double perovskite Cs2AgAuCl6 (space group I4/mmm, no. 139), uniaxially strained by +1.6% along [001]
functional: B3LYP
theoretical smallest direct gap: 1.611 eV

PbS (lead sulfide) (space group R3m, no. 160)
functional: HSE06 hybrid DFT
theoretical smallest direct gap: 2.237 eV
measured: PbS (rocksalt, Fm-3m): smallest direct gap 0.41 eV (300 K, direct)